ZnCaSSe [P6$_3$mc] / PBEsol / average electron effective mass 0.15 m₀
Kr [Fm$\bar{3}$m], at 3 GPa / HSE06+D3 / average electron effective mass 0.39 m₀; vs expt.: Kr (solid, Fm-3m) at ambient pressure: electron mass = 0.5 m_e (from Wannier series of methyl iodide impurity, impurity absorption spectra)
CH7N7O4 [Pc], -3% biaxial strain in the (001) plane / HSE06+D3(BJ) / average electron effective mass 5.82 m₀
YYbO$_4$ [Cm] / r2SCAN (remark: doubtful) / average electron effective mass 1.19 m₀
thortveitite-type In2Ge2O7 [C2/m] / HSE06 / average electron effective mass 0.28 m₀
Mg$_3$STe$_2$ [Imm2] / HSE06 / average electron effective mass 0.22 m₀
Sc$_2$S$_2$Se [R$\bar{3}$m] / LDA / average electron effective mass 0.77 m₀
Sn$_2$LaKO$_6$ [P4/mmm], -1.2% uniaxial strain along [100] / vdW-DF-cx / average electron effective mass 0.17 m₀
C$_{18}$H$_{10}$Br$_2$O$_2$S$_2$ [P2$_1$/c] / r2SCAN+D3(BJ) / average electron effective mass 1.40 m₀
SbS$_2$ [C2/m], +3% biaxial strain in the (001) plane, other dimensions held / LDA / average electron effective mass 0.76 m₀
ilmenite-type ZnGeO$_3$ / MS-B86bl / average electron effective mass 0.24 m₀
GeSb$_4$S$_7$ [P$\bar{3}$m1], -0.75% biaxial strain in the (0001) plane / rev-vdW-DF2 / average electron effective mass 0.20 m₀
LaCaPTe [R3m] / r2SCAN / average electron effective mass 0.40 m₀
La$_2$MgSiO$_6$ [R$\bar{3}$], -3.6% biaxial strain in the (0001) plane / HSE06 / average electron effective mass 0.50 m₀
C$_{10}$H$_4$Br$_2$N$_4$S$_4$ [P2$_1$/c], at 4 GPa / HISS / average electron effective mass 1.31 m₀
C$_4$H$_8$N$_{10}$O$_8$ [P$\bar{1}$], at 3 GPa / HSE06+D3(BJ) (remark: doubtful: the cell isn't fully relaxed) / average electron effective mass 3.83 m₀
ordered KSnAs$_{0.5}$Sb$_{0.25}$P$_{0.25}$ [Cm], on the lattice of K4Pb4As2SbP / PBEsol / average electron effective mass 0.53 m₀
ordered Mg$_{0.5}$Zn$_{0.25}$Hg$_{0.25}$S$_{0.25}$Se$_{0.75}$ [Pm], at 1 GPa / LMBJ / average electron effective mass 0.21 m₀
Ga$_6$PAs$_5$ [C2], +2% uniaxial strain along [100] / LDA (remark: doubtful: the gap is so narrow that the bands may be inverted) / average electron effective mass 0.02 m₀
Sc3YSe3S3 [R3] / PBEsol / average electron effective mass 1.10 m₀
Ge$_7$Si$_5$ [Pm] / SCAN (remark: doubtful) / average electron effective mass 0.26 m₀
SiCl2F3I [Cmce], at 0.5 GPa / r2SCAN+D3(BJ) / average electron effective mass 1.64 m₀
pyrite-type SiN$_2$, +2.4% uniaxial strain along [001] / GFN1-xTB (tight binding) / average electron effective mass 2.01 m₀
N [C2/m] / PBEsol+D3(BJ) / average electron effective mass 2.31 m₀